Compound & Case & Functional & Remark & Intrinsic-atomic-orbital (IAO) charge of Ga (ground state) [e] \\
\hline
Al$_2$O$_3$/GaN(0001) stack & Ga atom (bonded to 4 N at 1.92 to 2.02 Å; 2.4 Å from the defect's centre; 3.5 Å into the GaN from the interface at the Ga face (0001) of GaN) at interstitial H (charge +1; 1.3 Å into the GaN from the interface at the Ga face (0001) of GaN) in a stack & HSE06 & one small model of the interface; the glass has partly ordered & 0.87 \\